When an In atom (bonded to 5 O; 2.06 Å from the defect) at an O vacancy (charge +2; the missing O was bonded to 1 In, 1 Ga and 1 Zn; nearest metals In at 2.1 Å, Ga at 2.3 Å, Zn at 2.4 Å, In at 3.0 Å and In at 3.4 Å) in amorphous-phase InGaZnO4 is calculated with LAK on r2SCAN geometries (remark: such values missed their lab check, which had only other elements; a learned potential made the glass), the quadrupole coupling C_Q of ¹¹⁵In is -75 MHz.